diamond cubic Si, tellurium on a lattice site complexed with aluminum on a lattice site, spin magnetic moments of 0 and 1 μB in charge states +1 and 0, respectively by HISS (remark: depends on the cell's size; such values missed their lab check) -> structural relaxation energy of the q = +1 state from the atomic positions of the q = 0 state 0.03 eV, Huang-Rhys parameter for charge state +1, from the relaxed geometry of charge state 0 1.5, ħΩ (charge +1, +1/0 configuration coordinate) 20 meV, structural relaxation energy of the q = 0 state from the atomic positions of the q = +1 state 0.02 eV, Huang-Rhys parameter for charge state 0, from the relaxed geometry of charge state +1 1.3, ħΩ (charge 0, +1/0 configuration coordinate) 18 meV
Mg+Sn co-substituted rocksalt AlN (cation-site fractions: 25% Mg, 25% Sn), relaxed lattice parameters and positions (zero stress), one Al₂₄Mg₁₂Sn₁₂N₄₈ SQS, no configurational averaging by r2SCAN+rVV10 (remark: not checked against measurements) -> a-axis lattice parameter 4.264 Å
O vacancy close to the Ge(001)/HfO₂ interface, 2.4 Å into the amorphous HfO2 from interface 1, the upper (001) face of Ge against HfO2, total charge +1, reaction: H in the O vacancy → the vacancy + H on a nearby anion by HSE06 + transition-state theory with a kT/h prefactor (remark: one path at one site in one model; the vacancy has moved by the end; more than one step, with one saddle converged; not checked against measurements) -> log10 of the ZPE-corrected reverse rate constant in s⁻¹ at 125 °C -21.5, log10 of the ZPE-corrected reverse rate constant in s⁻¹ at 400 °C -7.2
Al-site-doped AlSb (F-43m) with 5.4×10²⁰ Cd atoms per cm³ (3.12% of that sublattice), periodic impurity array (q = 0), undoped r2SCAN+rVV10 latt. params., w/o SOC by DFT (r2SCAN) (remark: not checked against measurements) -> dopant-induced energy shift of the lowest-lying state split from the valence-band edge -0.553 eV, spectral weight of the lowest VBM-derived level 7 %, Ev(doped) − Ev(undoped) for the second-lowest sublevel of the split edge 0.106 eV, VBM spectral weight (second split component from the bottom) 91 %
orthorhombic HfSi (Pnma), missing hafnium atom complexed with a carbon interstitial by RPBE + defect scattering theory (remark: not checked against measurements; only the initial slope, as a whole at.% may add far less; spin-orbit coupling would change it; another form may be the real one) -> average residual resistivity per at.% over crystal directions, dilute limit 133 μΩ cm per at.%
cubic Y₂O₃ (Ia-3), nitrogen replacing oxygen complexed with fluorine replacing oxygen, charge -1, spin 1/2, about C1 symmetry, nucleus: Y with 6 O at 2.24 to 2.38 Å, 3.82 Å from the atom with the most spin by hybrid DFT (HSE06) (remark: this charge is never the stable one) -> integrated spin magnetization in the atom's Voronoi volume 0.141 electrons, s contribution to the site's PAW-sphere spin magnetisation 0.006 electrons, site-projected net spin of p character (PAW sphere) 0.021 electrons, d-orbital spin population in the atom's PAW sphere 0.063 electrons, f-electron spin density integrated over the atomic PAW sphere 0.004 electrons
layered hexagonal (held flat) GaN with In on 16.7% of the cation sites, clamped to the wurtzite phase's (0001) plane at -3% biaxial strain, one quasi-random Ga40In8N48 cell by DFT (r2SCAN) (remark: not checked against measurements) -> a-axis lattice parameter 3.147 Å, c-axis lattice parameter 6.053 Å
a-Ga-Zn-O (cation ratio Ga:Zn = 1:2), O atom (bonded to 1 Ga and 3 Zn; 3.54 Å from the defect) at interstitial H (charge -1; as a hydroxyl; nearest metals Zn at 2.3 Å, Zn at 2.4 Å, Zn at 2.6 Å, Zn at 2.7 Å and Ga at 3.0 Å) by HSE06 on r2SCAN geometries (remark: such values missed their lab check; a learned potential made the glass; metals trap two of the electrons, and in HSE06 such forms are almost never as stable as charge +1; includes a lasting rearrangement of the glass; the sign means little, as η is near 1) -> ¹⁷O quadrupole coupling constant (C_Q) -2.51 MHz
monoclinic HfO₂, niobium replacing hafnium complexed with fluorine replacing oxygen, charge +1, spin 1/2, on the O site with 3 Hf at a mean 2.08 Å, about C1 symmetry, nucleus: Hf with 7 O at 2.04 to 2.25 Å, 3.37 Å from the atom with the most spin by DD-PBE0 on HSE06 geometries -> integrated spin magnetization in the atom's Voronoi volume 0.003 electrons
niobium cluster containing 2 atoms on alpha-cristobalite SiO₂(101), single silanol density 4.9 per nm², most favorable adsorption geometry found, cluster unreacted with the surface by rev-vdW-DF2 (remark: the same calculation in r2SCAN+rVV10 missed its lab check; rests on an intact structure that is metastable against reacting with the surface; the program warned about an electronic state) -> average binding energy per atom of the supported cluster, free-atom reference (positive = bound) 3.24 eV
orthorhombic Nb₃B₄ (Immm), single-crystalline, (100) top surface, in-plane current with I ⟂ [010], specularity parameter p = 0 at all surfaces by r2SCAN + a Boltzmann size-effect model (remark: not checked against measurements; its bulk resistivity comes from a calculation that missed its lab check) -> resistivity of a 5 nm wide square wire at 295 K 35.0 uOhm cm, resistivity of a 10 nm wide square wire at 295 K 23.1 uOhm cm, resistivity of a 20 nm wide square wire at 295 K 17.1 uOhm cm
a shorted capacitor of wurtzite Al0.67Sc0.33N (0001) between Pt(111) electrodes, 8 cation planes thick, ordered alloy with zigzag chains of the rarer cation, fcc Pt strained to fit the film, abrupt single-domain model, polarized from bottom to top, with one N vacancy in the layer of cation plane 3 from the bottom, one per 55 Å², neutral cell, planes counted from the interface that the polarization points away from by r2SCAN+rVV10 (remark: not checked against measurements) -> out-of-plane polar off-centering of cations relative to anions in cation plane 7 0.53 Å, out-of-plane polar off-centering of cations relative to anions in cation plane 8 0.59 Å
β-Ga₂O₃ (C2/m), gold replacing gallium, 6-fold O-coordinated Ga site, mean distance 2.00 Å, total magnetic moment 0 μB for q = 0 and 1 μB for q = -1 by HISS (remark: such values missed their lab check) -> structural relaxation energy of the q = 0 state from the atomic positions of the q = -1 state 1.50 eV, Huang-Rhys parameter for charge state 0, from the relaxed geometry of charge state -1 31, ħΩ (charge 0, 0/-1 configuration coordinate) 43 meV, structural relaxation energy of the q = -1 state from the atomic positions of the q = 0 state 1.56 eV, Huang-Rhys parameter for charge state -1, from the relaxed geometry of charge state 0 38, ħΩ (charge -1, 0/-1 configuration coordinate) 37 meV
step in which adsorbed cyclo[CH(CH₃)CH₂CH₂CH₂CH₂] gives up H to the Al-terminated ZrAl₃(110) surface of the D0_23 phase, leaving cyclo[C(CH₃)CH₂CH₂CH₂CH₂]* by RPBE//rev-vdW-DF2 -> apparent activation barrier, referenced to the gas-phase reactant 1.86 eV
CH₃CH(CH₃)NCH₂* dissociation to CH₃CH(CH₃)NCH* and H* on NiSi(010) with mixed Ni/Si termination (indexed with b < a < c) by RPBE//rev-vdW-DF2 -> activation energy (Ea) relative to the adsorbed reactant state 1.08 eV, apparent activation barrier, referenced to the gas-phase reactant -0.27 eV
adsorbate-free Ru(0001), band of the C-H stretch of CH3 bonded to Al and Ru (one mode per cell) at the reacting site after the step AlMe3 → AlMe2* + Me*, 1.0 nm² supercell by r2SCAN+rVV10 (remark: the product may have lower forms) -> average length of the bonds undergoing the stretching vibration 1.100 Å, bond-parallel Cartesian force constant k∥ between the two bonded atoms 28.5 eV/Å²